Zn at the Σ13 (320)[001] symmetric tilt grain boundary in fcc Cu, substituting for Cu 1.7 Å from the boundary plane, one solute atom per 0.69 nm² | DFT (r2SCAN) (remark: this method missed its lab check) | segregation energy ΔE_seg from a bulk Cu substitutional site (negative if bound) -0.09 eV